Calculated properties

With RPBE, we obtain for the (110) B2 CoFe surface (slab: large) a DFT (RPBE) adsorption energy for H* of -0.46 eV, a DFT (RPBE) adsorption energy for N* of -0.37 eV and a hydrogen adsorption energy minus nitrogen adsorption energy calculated with the RPBE functional of -0.09 eV.